DFT results

Q: What does MACE-MPA-0 (machine-learned potential) give for ZrSe2 (Fm-3m) (remark: doubtful: it includes the strain energy of another functional's geometry)?
A: The energy difference ΔE with respect to the P42/nmc phase is 9.04 meV per atom.